Formula	Space group	Case	Functional	Result
Ge3 Zr5	P6_3/mcm	Ta-for-Zr substitution (15-fold site), substituted fraction x = 1/20	HSE	density of states within about 0.4 eV of the Fermi energy 0.417 states/eV per atom
Be1 Te2 Zn1 (010) surface	Cm	8.2 Å slab	HSE	calculated min. direct gap 3.136 eV
In1 Ni1 O3 (11-20) surface	R3c	10.4 Å slab	GGA-PBEsol	magnetization M 0.2 μ_B/atom
Al4 Ni1 Sc2 Si2	-	(001)-oriented film, ~9 Å thick, indexed on the ordered crystal's axes, outermost Sc replaced by Hf	GGA-PBEsol	calculated electronic band gap 0.0 eV
K1 N3 (11-20) surface	R-3m	6.2 Å slab	PET-OMat-S (machine-learned potential)	surface energy 0.2 J/m^2
O6 Pd1 Sr2 Te1	C2/m	Se-for-Te substitution, 25% Se substitution	r2SCAN+D3(BJ)	calculated widest band gap in the vicinity of the Fermi level 1.442 eV; calculated HOMO-LUMO energy gap ΔE_HL 1.442 eV
Bi1 Ga1 O3	Pmc2_1	-	MACE-MPA-0+D3(BJ) (machine-learned potential)	lowest optical phonon frequency at Γ (imaginary shown as negative) 40.56 cm-1
Mg4Ce2PtCu	Amm2	-	LDA	enthalpy of formation -0.3 eV atom⁻¹
LaRhPdSi2	I-4m2	(100) surface, 4.1 Å film	AM05	electron work function 3.6 eV
CaSn2Te3	Immm	(010) surface, 9.4 Å film	LDA	EA 3.8 eV
RhCoNi4Al6	Pmm2	neutral Co-on-Al antisite (next to 6 Al, 2 Co, 4 Ni and 2 Rh), 24-atom cell, from the pure elements	SevenNet-0 (machine-learned potential)	E_form 1.3 eV
Co1 In2 Ni1 Sb2	R3m	-	r²SCAN	volume 20 Å³/atom